Simulation summary

Task: estimate the r2SCAN+rVV10 with HSE06 band edges result for the Ni_Ga defect in ordered AgGa0.5Al0.5Se2 (No. 82).
Answer: unpaired electrons (charge 0) 3 and unpaired electrons (charge -1) 2